DFT results

We ran GGA-PBEsol on LuScV2O8 (I-4m2) and found that its formation energy is -3.0 eV/atom.